Formula, Symmetry, Method, Result
Na2BiS3, P-1, DFT (r2SCAN), occupation n_6s per Bi atom 1.9; VBM-referenced center of mass of the occupied Bi 6s partial DOS -10.15 eV; occupation n_6p per Bi atom 2.3; occupation n_3p per S atom 4.8; VBM-referenced center of mass of the occupied S 3p partial DOS -1.95 eV
Pd6GaSe2, I4mm, DFT (r2SCAN), occupation n_4d per Pd atom 9.2; mean energy of the filled palladium 4d states measured from the Fermi level -2.90 eV; occupation n_4s per Ga atom 1.2; mean energy of the filled gallium 4s states measured from the Fermi level -6.67 eV; occupation n_4p per Ga atom 2.0; mean energy of the filled gallium 4p states measured from the Fermi level -3.99 eV
Rh2Zr3, P4/mmm, DFT (r2SCAN), occupation n_4d per Zr atom 3.0; mean energy of the filled zirconium 4d states measured from the Fermi level -2.32 eV; occupation n_4d per Rh atom 8.3; mean energy of the filled rhodium 4d states measured from the Fermi level -3.21 eV
Ti6In2O, Fm-3m, DFT (r2SCAN), occupation n_3d per Ti atom 2.9; VBM-referenced center of mass of the occupied Ti 3d partial DOS -1.12 eV; occupation n_5s per In atom 1.2; VBM-referenced center of mass of the occupied In 5s partial DOS -6.45 eV; occupation n_5p per In atom 2.7; VBM-referenced center of mass of the occupied In 5p partial DOS -2.41 eV
Ta2ScC3, Immm, DFT (r2SCAN), occupation n_3d per Sc atom 1.9; occupation n_5d per Ta atom 3.6; occupation n_2p per C atom 3.4; mean energy of the filled carbon 2p states measured from the Fermi level -3.86 eV
Bi2Ag9Sr, R-3m, DFT (r2SCAN), occupation n_4d per Ag atom 9.9; mean energy of the filled silver 4d states measured from the Fermi level -4.78 eV; occupation n_6s per Bi atom 2.0; mean energy of the filled bismuth 6s states measured from the Fermi level -10.83 eV; occupation n_6p per Bi atom 3.6; mean energy of the filled bismuth 6p states measured from the Fermi level -2.78 eV
Sc6SiP2Se3, C2/m, DFT (r2SCAN), occupation n_3d per Sc atom 1.8; mean energy of the filled scandium 3d states measured from the Fermi level -3.12 eV; occupation n_3p per Si atom 3.4; mean energy of the filled silicon 3p states measured from the Fermi level -2.09 eV; occupation n_3p per P atom 4.1; mean energy of the filled phosphorus 3p states measured from the Fermi level -3.48 eV
SnPmCsS3, P2_1/m, r2SCAN+rVV10, occupation n_3p per S atom 4.8; VBM-referenced center of mass of the occupied S 3p partial DOS -2.41 eV
Cs5As2At, I4/mcm, r2SCAN+rVV10, occupation n_6p per At atom 5.7; VBM-referenced center of mass of the occupied At 6p partial DOS -4.26 eV
Ba3BO7P, P6_3mc, DFT (r2SCAN), occupation n_5p per Ba atom 5.9; VBM-referenced center of mass of the occupied Ba 5p partial DOS -11.06 eV; occupation n_2p per B atom 1.0; VBM-referenced center of mass of the occupied B 2p partial DOS -3.67 eV; occupation n_3p per P atom 1.1; VBM-referenced center of mass of the occupied P 3p partial DOS -5.21 eV
TlNaSiF6, P312, DFT (r2SCAN), occupation n_6s per Tl atom 1.9; VBM-referenced center of mass of the occupied Tl 6s partial DOS -1.15 eV; occupation n_6p per Tl atom 0.3; VBM-referenced center of mass of the occupied Tl 6p partial DOS -3.25 eV; occupation n_3p per Si atom 0.6; VBM-referenced center of mass of the occupied Si 3p partial DOS -4.99 eV
C22H10Cl6, P-1, r2SCAN+rVV10, occupation n_2p per C atom 3.0; occupation n_1s per H atom 0.7; VBM-referenced center of mass of the occupied H 1s partial DOS -6.15 eV; occupation n_3p per Cl atom 5.0; VBM-referenced center of mass of the occupied Cl 3p partial DOS -4.18 eV
Ni2Y3Ge4, C2/m, DFT (r2SCAN), occupation n_4p per Ge atom 3.0; mean energy of the filled germanium 4p states measured from the Fermi level -3.05 eV
C6H12Ga4O18P6, P-1, r2SCAN+rVV10, occupation n_2p per C atom 3.4; VBM-referenced center of mass of the occupied C 2p partial DOS -3.75 eV; occupation n_3p per P atom 1.3; VBM-referenced center of mass of the occupied P 3p partial DOS -5.03 eV; occupation n_2p per O atom 5.0; VBM-referenced center of mass of the occupied O 2p partial DOS -2.70 eV
Sm(HSeO3)(SeO3)·2H2O, P2_12_12_1, r2SCAN+rVV10, occupation n_2p per O atom 4.9; VBM-referenced center of mass of the occupied O 2p partial DOS -2.76 eV
C12H8CuN5S2, P-1, r2SCAN+rVV10, occupation n_3d per Cu atom 9.7; VBM-referenced center of mass of the occupied Cu 3d partial DOS -0.94 eV; occupation n_2p per C atom 2.5; VBM-referenced center of mass of the occupied C 2p partial DOS -5.73 eV; occupation n_2p per N atom 3.4; VBM-referenced center of mass of the occupied N 2p partial DOS -4.79 eV